Calculated properties

* MgBa2As2 in Cmc21: HSE06+SOC 600 K conductivity-to-relaxation-time ratio (undoped) 5e-06 ×10¹⁸ per Ω m s
* AlGaSrTe4 in P4/nbm: HSE06+SOC 600 K conductivity-to-relaxation-time ratio (undoped) 9.3e-06 ×10¹⁸ per Ω m s